Computed values

crystal, symmetry, system, theory, remark, result
In3Se4, R-3m, "zirconium incorporated on the indium sublattice (3-fold site), 1 in 12", LDA, -, electronic density of states near the Fermi level (within about 0.4 eV) 0.271 states/eV per atom
Ag2CuTiS4, I-42m, "neutral silver vacancy, 40-atom cell", WC, "doubtful: the average over energy may be far from the value at the Fermi level itself, and can even change the other way", electronic density of states near the Fermi level (within about 0.4 eV) 0.594 states/eV per atom
Hf3Zr3Ti2N8, Cm, "neutral N interstitial, 48-atom cell", HISS, -, electronic density of states near the Fermi level (within about 0.4 eV) 0.252 states/eV per atom
MgTiIrRh, F-43m, "iron incorporated on the rhodium sublattice, 1 in 8", PBEsol, doubtful, electronic density of states near the Fermi level (within about 0.4 eV) 0.293 states/eV per atom
PtAg3, Pm-3m, "bismuth incorporated on the silver sublattice, 1 in 24", r²SCAN, -, electronic density of states near the Fermi level (within about 0.4 eV) 0.258 states/eV per atom
ordered Sr4As0.5P2.5, I-4, -, rev-vdW-DF2, -, electronic density of states near the Fermi level (within about 0.4 eV) 0.879 states/eV per atom
NbWS3Te, Pmm2, "antimony incorporated on the tungsten sublattice (10-fold site), 1 in 4", optPBE-vdW, -, electronic density of states near the Fermi level (within about 0.4 eV) 0.438 states/eV per atom
ordered Hf0.2Zr0.3Ti0.5Zn, I4mm, -, r²SCAN, -, electronic density of states near the Fermi level (within about 0.4 eV) 0.555 states/eV per atom; HfZr4Zn5–HfTi4Zn5 mixing energy (P4/mmm endmembers as reference) 10.22 meV/atom
LiNiH3, Pm-3m, "neutral boron at an interstitial site, 40-atom cell", r²SCAN, -, electronic density of states near the Fermi level (within about 0.4 eV) 0.143 states/eV per atom
MoSi5C6, P3m1, "neutral Si vacancy (site 4 of 5), 48-atom cell", PBEsol, -, electronic density of states near the Fermi level (within about 0.4 eV) 0.221 states/eV per atom
MgRh2NiN, P4/mmm, "gallium incorporated on the nickel sublattice, 1 in 6", vdW-DF2, -, electronic density of states near the Fermi level (within about 0.4 eV) 0.554 states/eV per atom
Ba4GeP, Fddd, "neutral Ge vacancy, 24-atom cell", r²SCAN, -, electronic density of states near the Fermi level (within about 0.4 eV) 0.672 states/eV per atom
Ru5CuAl6, Immm, "neutral nitrogen at an interstitial site, 24-atom cell", r2SCAN+rVV10, -, electronic density of states near the Fermi level (within about 0.4 eV) 0.338 states/eV per atom
Ba5Al6, P-6m2, -, HSE06, -, electronic density of states near the Fermi level (within about 0.4 eV) 0.564 states/eV per atom
CSiGe2, Pmn21, -, WC, -, electronic density of states near the Fermi level (within about 0.4 eV) 0.065 states/eV per atom
Nb2Ta2VAl, C2/m, -, r²SCAN, -, electronic density of states near the Fermi level (within about 0.4 eV) 0.934 states/eV per atom; Nb2V3Al–Nb2Ta3Al mixing energy (R-3m endmembers as reference) -4.743 meV/atom
La2IrAu3Al4, C222, -, vdW-DF-C09, -, electronic density of states near the Fermi level (within about 0.4 eV) 0.586 states/eV per atom
OsSi, Pm-3m, "neutral Os vacancy, 32-atom cell", LDA, -, electronic density of states near the Fermi level (within about 0.4 eV) 0.267 states/eV per atom
SrZn2, P6/mmm, -, PBEsol, -, electronic density of states near the Fermi level (within about 0.4 eV) 0.697 states/eV per atom
CuTiGe, Pnma, "arsenic incorporated on the germanium sublattice, 25% As", MS-PBEl, -, electronic density of states near the Fermi level (within about 0.4 eV) 0.602 states/eV per atom
Zr5In, P-62m, "cadmium incorporated on the indium sublattice, 1 in 6", HSE06, -, electronic density of states near the Fermi level (within about 0.4 eV) 0.615 states/eV per atom
NaRuBi2O6, R3, "neutral ruthenium on the bismuth site (site 1 of 2), 30-atom cell", MS0, -, electronic density of states near the Fermi level (within about 0.4 eV) 0.485 states/eV per atom
Ni9CuSi2, P4/mmm, "neutral nickel vacancy (site 4 of 4), 48-atom cell", r²SCAN, -, electronic density of states near the Fermi level (within about 0.4 eV) 0.788 states/eV per atom; spin polarization ratio near the Fermi energy -44.17 %; total spin moment per cell 10.59 μ_B; maximum spin magnetic moment on a single atom 0.619 μ_B
NiCu8Ga6, R-3, -, r²SCAN, -, electronic density of states near the Fermi level (within about 0.4 eV) 0.301 states/eV per atom
Hf3Rh3Ni2B, P-62m, "neutral hafnium on the rhodium site, 27-atom cell", HSE06, -, electronic density of states near the Fermi level (within about 0.4 eV) 0.259 states/eV per atom
ordered Sn0.3Si0.7, Imm2, "bismuth incorporated on the silicon sublattice (site 1 of 7), 1 in 21", PBEsol, doubtful: it relaxed to a cell whose proportions differ from the given one's by over 8%, electronic density of states near the Fermi level (within about 0.4 eV) 0.177 states/eV per atom
NbCo2Al3, P4/mmm, "Zn substituting for Al (8-fold site), 1 in 12", HSE06, -, electronic density of states near the Fermi level (within about 0.4 eV) 0.266 states/eV per atom
HfTa3C4, I4/mmm, -, r2SCAN+SOC, -, electronic density of states near the Fermi level (within about 0.4 eV) 0.277 states/eV per atom
Ba2Ta5O9, P4/mmm, "sulfur incorporated on the oxygen sublattice (site 1 of 4), 1 in 18", r²SCAN, -, electronic density of states near the Fermi level (within about 0.4 eV) 0.179 states/eV per atom
Tl2TcF6, P-3m1, -, PBEsol, "doubtful: the average over energy may be far from the value at the Fermi level itself, and can even change the other way", electronic density of states near the Fermi level (within about 0.4 eV) 0.924 states/eV per atom
Ti2Rh2CoCuAl2, P-4m2, "nickel incorporated on the cobalt sublattice, 1 in 4", r²SCAN, -, electronic density of states near the Fermi level (within about 0.4 eV) 0.536 states/eV per atom; spin polarization ratio near the Fermi energy 21.51 %; total spin moment per cell 6.31 μ_B; maximum spin magnetic moment on a single atom 1.519 μ_B
Rh3CuAl4, Pmmm, "nickel incorporated on the copper sublattice, 1 in 4", HSE06, -, electronic density of states near the Fermi level (within about 0.4 eV) 0.300 states/eV per atom